Simulation summary

r²SCAN+rVV10 run on KLaS2 in R-3m finished: magnetic moment per atom = 0.0 μB/atom
hybrid DFT (HSE06) run on Cu2SnBr3Cl3 in R3, No. 146 finished: magnetic moment per atom = 0.0 μB/atom
r²SCAN+rVV10 run on Na2RuIrO6 in P21/c, No. 14 finished: magnetic moment per atom = 0.0 μB/atom
DFT (r2SCAN) run on SrSiOS2 in P212121, No. 19 finished: formation energy from the elements = -2.1 eV per atom
DFT-PBE run on CeNiC2 in Amm2, No. 38 finished: magnetic moment per atom = 0.0 μB/atom
DFT (r2SCAN) run on GeAsTe in R3m, No. 160 finished: theoretical bandgap = 0.0 eV
r²SCAN+U run on rutile CoF2 finished: mass density = 4.58 g/cm³, energy relative to competing phases = -367 meV per atom; vs lab value: density = 4.46 g/cm³ (tetragonal)
r²SCAN+U, with Eu²⁺ and U = 5 eV run on NaEuPO4 in P-3m1 finished: position of the lowest unoccupied 4f level (r2SCAN+U) = 12.4 eV, r2SCAN+U energy of the highest occupied 4f state = 2.0 eV